| formula | space group | method | ΔH<sub>mix</sub> relative to MgTi<sub>2</sub>O<sub>5</sub> (Cmcm) and MgHf<sub>2</sub>O<sub>5</sub> (Cmcm) [meV atom⁻¹] |
|---|---|---|---|
| Hf1 Mg2 O10 Ti3 | Cm, no. 8 | DFT-r2SCAN | 11.86 |